Within r2SCAN, BaSiH2 [Pnma] is found to have an average volume per atom of 18.3 Å3/atom.
KPb2O4 [P2/m] was studied in r2SCAN, where its formation energy equals -1.13 eV atom⁻¹.
Within PBE, ScY2LaO6 [P-1] is found to have a formation energy of -3.51 eV atom⁻¹.
Within a study of an altermagnet's splitting in HSE06 (with r2SCAN+rVV10's k-mesh correction), Co2I3Cl [P42nm] (remark: from a coarse k-mesh) is found to have an average altermagnetic splitting ⟨ΔE⟩ from HSE06 of 0.009 eV.
LiCs4Cl5 [P4/m] was studied in HSE06, where its computed energy gap equals 6.34 eV.
Within r2SCAN, tetragonal perovskite bismuth cobaltate is found to have a maximum local moment m_max of 2.62 Bohr magnetons, a net magnetization of 0.00 T and an energy gain of the FM state over the most stable alternative spin configuration of -188 meV per magnetic atom. Experiment gives BiCoO3 (P4mm) an ordered moment of 3.24 μB (tetragonal, for Co).
Al2LaGe2 [P-3m1] was studied in r2SCAN, where its magnetic moment equals 0.00 μ_B/atom.
Within r2SCAN, GeMo2Si3N8 [P3m1] is found to have an average volume per atom of 10.8 Å3/atom.
Within DD-r2SCANH with spin-orbit coupling, WNbKO6 [P41] is found to have a computed energy gap of 5.48 eV.
Within r2SCAN+U, TcNiAc2O6 [P4/mmm] is found to have a maximum local moment m_max of 1.63 Bohr magnetons, a net magnetization of 0.00 T and an energy gain of the FM state over the most stable alternative spin configuration of -191 meV per magnetic atom.
PtIrTaMg [Cm] was studied in r2SCAN, where its formation energy equals -0.57 eV atom⁻¹.
Within PBE, Cd2Nd [Fd-3m] is found to have an average volume per atom of 25.6 Å3/atom.
Within r2SCAN+U, CoCuLa4O8 [C2/m] is found to have an average volume per atom of 13.8 Å3/atom.
Within r2SCAN+U, Zn2EuSb2 [P-3m1] is found to have an energy of the trivalent state relative to the divalent state of 1.68 eV per ion and a volume contraction on going from the divalent to the trivalent state of 5.6 %.
WFeCsCl7 [P42/mmc] was studied in r2SCAN+rVV10, where its computed energy gap equals 0.31 eV.
CsPbBr3 (cesium lead tribromide) [P63/mmc] was studied in HSEsol, where its formation energy equals -1.37 eV atom⁻¹.